Computed values

CaHgO2 in R-3m, gap: HSE06 by the Bethe-Salpeter equation (on r2SCAN's bands, from HSE06's gap) → E_opt (lowest bright exciton, band gap from HSE06) 3.78 eV
Ni2SbTe2 in P63mc by DFT (r2SCAN) → net magnetization 0.00 μB/atom
RbBaF3 in P4/nmm by DFT (r2SCAN) → calculated density 4.73 g/cc, E_coh 4.68 eV/atom
Ba3Al5 in P6_3/mmc by DFT (PBE) → V/N 29.3 A^3/atom
PbAlF5 in C2/c by DFT (r2SCAN) → net magnetization 0.00 μB/atom
SnSe with 35% SnS, doped with 10^19.86 cm⁻³ Na, grown at 510 °C with anion share 1 by HSE (33% exact exchange) defect energies in mass action (remark: in holes, at the solubility limit) → log10 of the maximum achievable doping in cm⁻³ 19.70
Au overlayer formed on +2%-strained Pd(100) at T = 350 K and F = 0.1 ML s⁻¹ by PBE hop and exchange barriers with kinetic Monte Carlo → atoms exchanged into the seed 0.2 %
AgIn2I3 in R-3 by r2SCAN+rVV10 → formation energy -0.43 eV/atom
Po2O3(SO4) in Pmn2_1 by DFT (r2SCAN) → calculated density 6.68 g/cc, energy above the convex hull of competing phases -64 meV/atom, E_coh 3.99 eV/atom
W3ReGeAs5 in Cm by DFT (r2SCAN) → calculated density 11.44 g/cc, energy above the convex hull of competing phases -4 meV/atom, E_coh 5.07 eV/atom, DOS at the Fermi level 0.29 per eV per atom
OV⁰ in 3C-SiC at (+0.3, +0.3, −1)% strain by ΔSCF r2SCAN with transition dipole from the orbitals → radiative time constant τR 29.4 ns
GaSb, doped with 10^20.36 cm⁻³ Zn, grown at 700 °C with anion share 0.8 by VASP (PBEsol with hybrid band edges) → log10 of the p-type carrier density in 1/cm³ 20.36, acceptor transition level relative to the VBM 0.0107 eV, log10 of the solubility limit in cm⁻³ 20.44, μ − μ_sat -0.0516 eV